Compound	Space group	Functional	Calculated lowest direct bandgap [eV]
lead beryllium nitride PbBe2N2	I4/mcm, tetragonal	HSE	0.70